Computed values

Task: estimate the rSCAN result for GaAl3In2N6 (P3m1).
Answer: calculated band gap 1.16 eV

Q: What does DFT (LDA) give for tetragonal rutile VO2 (spin polarisation off)?
A: The density of states within about 0.4 eV of the Fermi level is 0.782 states/eV per atom.

Task: estimate the DFT-PBEsol result for KInHf2O6 (P4/mmm) (at 2.5 GPa).
Answer: volume 13.2 Å³/atom

Task: estimate the DFT-PBE result for NaSi (Fm-3m).
Answer: formation energy 0.92 eV/atom

Q: What does PET-MAD-S 1.6 (machine-learned potential) give for delta-WN (P-6m2) (biaxially strained by +2% in the (0001) plane) (remark: without LO-TO splitting)?
A: The highest zone-center phonon frequency is 422 cm-1.

Task: estimate the DFT (r2SCAN) result for CdZn2O3 (P6_3mc) (uniaxial strain ∥ [0001]: +0.8%) (remark: without LO-TO splitting).
Answer: highest zone-center phonon frequency 581 cm-1

Q: What does DFT (LDA) give for a two-dimensional crystal of InTe?
A: The calculated band gap is 1.66 eV.

Task: estimate the WC result for MnCdSeTe (P3m1).
Answer: density of states within about 0.2 eV of the Fermi level 0.235 states/eV per atom, mean Fermi velocity 2.964 10⁵ m/s, spin polarisation near the Fermi level 1.76 % and largest spin moment on one atom 4.505 μB

Q: What does DFT-PBEsol give for ScHg2Se3F (P-6m2)?
A: The volume is 19.8 Å³/atom.

Task: estimate the DFT-PBEsol result for MgCd3Zn4O8 (Pm) (+0.75% uniaxial strain along [001]) (remark: doubtful: the gap is so narrow that the bands may be inverted).
Answer: mean electron effective mass 0.09 m_e

Q: What does LAK give for ordered Hf0.25Ti0.75Si (Pm)?
A: The density of states within about 0.2 eV of the Fermi level is 0.242 states/eV per atom.

Q: What does DFT-PBE give for Ba2MnNiO6 (P4/mmm)?
A: The density of states within about 0.2 eV of the Fermi level is 0.959 states/eV per atom, the spin polarisation near the Fermi level is 0.94 % and the largest spin moment on one atom is 2.138 μB.

Task: estimate the DFT (LDA) result for L12 YAl3 (Pm-3m).
Answer: Poisson's ratio (Hill average) 0.183, longitudinal speed of sound in a polycrystal 6.761 km/s, transverse speed of sound in a polycrystal 4.209 km/s and elastic Debye temperature 523.2 K

Task: estimate the GLLB-SC result for ordered Ge1.5Si1.5N4 (P-6) (biaxially strained by +3.6% in the (0001) plane).
Answer: calculated smallest direct gap 3.577 eV

Task: estimate the DFT (r2SCAN) result for In3NP2 (Pm) (-2.4% biaxial strain parallel to (001), zero out-of-plane strain).
Answer: energy relative to the unstrained cell 16.76 meV/atom and mean in-plane stress, positive in tension -5.222 GPa

Q: What does DFT (LDA) give for Fe3Co2Ni (P4/mmm) (remark: doubtful: the average over energy may be far from the value at the Fermi level itself, and can even change the other way)?
A: The density of states within about 0.2 eV of the Fermi level is 1.169 states/eV per atom and the spin polarisation near the Fermi level is -69.80 %.

Q: What does SCAN give for K2AgFeF6 (Fm-3m) (remark: doubtful: it includes the strain energy of another functional's geometry)?
A: The formation energy is -2.54 eV/atom.

Q: What does DFT-PBE give for TiSi2O6 (C222) (uniaxial strain ∥ [010]: -2.4%)?
A: The lattice constant a is 5.194 Å, the lattice constant b is 9.267 Å, the lattice constant c is 5.930 Å, the density is 2.327 g/cm³, the mean distance to the nearest neighbour is 1.648 Å and the shortest distance from Ti to its first shell of neighbours is 1.810 Å.

Task: estimate the DFT-PBEsol result for TiPdGe (P-62m) (-2% uniaxial strain along [11-20]).
Answer: density of states within about 0.2 eV of the Fermi level 0.513 states/eV per atom, energy relative to the unstrained cell 3.513 meV/atom and uniaxial stress, positive in tension -3.484 GPa

Q: What does DFT-PBEsol give for MoSiC2 (P3m1) (biaxially strained by +4.5% in the (11-20) plane)?
A: The lattice constant a is 3.182 Å, the lattice constant c is 17.21 Å, the density is 5.089 g/cm³, the mean distance to the nearest neighbour is 1.951 Å, the shortest distance from Si to its first shell of neighbours is 1.893 Å and the longest distance from Si to its first shell of neighbours is 2.008 Å.

Q: What does DFT-PBEsol give for PbSiGe2 (P3m1) (remark: without LO-TO splitting)?
A: The highest zone-center phonon frequency is 355 cm-1.

Task: estimate the HSE06@PBE result for Ga2AlAs3 (P3m1).
Answer: calculated band gap 1.56 eV

Q: What does DFT (LDA) give for MgNiO2 (C2/m) (remark: not the ground state)?
A: The largest spin moment on one atom is 1.519 μB.

Task: estimate the DFT (r2SCAN) result for BaPbZr2O6 (P4/mmm).
Answer: elastic constant C33 324.1 GPa, elastic constant C44 75.83 GPa, Poisson's ratio (Hill average) 0.270, longitudinal speed of sound in a polycrystal 6.389 km/s, transverse speed of sound in a polycrystal 3.585 km/s and elastic Debye temperature 485.4 K